Calculated properties

HSE06 on r2SCAN geometries run on amorphous InGaZnO4, O atom (bonded to 1 In and 2 Ga; 2.89 Å from the defect) at an O vacancy (charge 0; the missing O was bonded to 1 Ga and 3 Zn; nearest metals Zn at 1.7 Å, Zn at 1.8 Å, Ga at 1.8 Å, Zn at 2.6 Å and In at 3.4 Å) (remark: such values missed their lab check; a learned potential made the glass) finished: ¹⁷O quadrupolar coupling constant C_Q = 5.95 MHz